{"compound": "MnPbSeTe", "space_group": "Pmn21", "method": "HSE12s", "remark": "not the ground state", "calculated band gap [eV]": 0.89}
{"compound": "KRhSe2", "space_group": "R-3m", "method": "r²SCAN", "density [g/cm³]": 5.448, "mean distance to the nearest neighbour [Å]": 2.708, "lattice constant a [Å]": 3.853, "lattice constant c [Å]": 21.34, "mean distance from the K site to its 6 nearest neighbours [Å]": 3.229}
{"compound": "hexagonal CaPt3Cu2", "space_group": "P6/mmm", "method": "LDA", "formation energy [eV per atom]": -0.47}
{"compound": "monoclinic ZrGe2S2Se4", "space_group": "C2", "method": "r2SCAN+rVV10", "remark": "doubtful: it relaxed to a cell whose proportions differ from the given one's by over 8%", "hole mass (harmonic mean over directions) [m_e]": 0.722}
{"compound": "SrPbCu2O2Te2", "space_group": "P3m1", "method": "rVV10", "density of states within about 0.2 eV of the Fermi level [states/eV per atom]": 0.566, "shear modulus (Hill average) [GPa]": 10.48, "Young's modulus (Hill average) [GPa]": 29.48, "elastic constant C11 [GPa]": 68.86, "elastic constant C12 [GPa]": 58.02, "elastic constant C13 [GPa]": 39.99}
{"compound": "tetragonal NbSiBi", "space_group": "P4/nmm", "method": "GGA-PBEsol", "volume [Å³ per atom]": 19.1}
{"compound": "orthorhombic Sc2Ni2Ge", "space_group": "Immm", "system": "+2% (010) biaxial strain", "method": "MS1", "density of states within about 0.2 eV of the Fermi level [states/eV per atom]": 0.660}
{"compound": "cubic TiNiCo4", "space_group": "F-43m", "method": "r2SCAN+rVV10", "remark": "doubtful", "magnetic moment [μB per atom]": 1.04}